Computed values

Calculations on CuZrP (#189) with SevenNet-l3i5 (machine-learned potential) yield a bulk modulus B of 139 GPa. Calculations on AlBiLaScO6 (#146) with PBE yield a conduction-band effective mass of 0.47 mₑ. With PBE, we obtain for HfZrO4 (P-4m2) (+1.2% biaxial strain in the (100) plane) an average volume per atom of 11.6 Å³/atom. Calculations on Ni3WGeSi3 (#6) with PBEsol yield an average volume per atom of 12.9 Å³/atom. Calculations on ordered GaSb0.5As0.25P0.25 (#111) (with the lattice vectors of In4Sb2AsP) with PBE yield an average nearest-neighbour interatomic distance of 2.699 Å and an average distance from the Ga site to its 4 nearest neighbors of 2.754 Å. Calculations on Al5Cu2Ag5 (#156) (strained +4.5% in shear between [1-100] and [11-20]) with rev-vdW-DF2 (remark: doubtful) yield an E(ε) − E(0) of 0.506 meV/atom. With vdW-DF-cx, we obtain for InOBr (Pmmn) (+1.5% uniaxial strain along [010]) a lowest Γ-point phonon frequency excluding acoustic modes (imaginary reported as negative) of 47.96 1/cm. With WC, we obtain for 4H-SiC (#186) a hole effective mass mh* harmonically averaged over directions of 0.614 mₑ. Measurements on SiC (P63mc) find a hole mass of 1 m_e (4H, 300 K).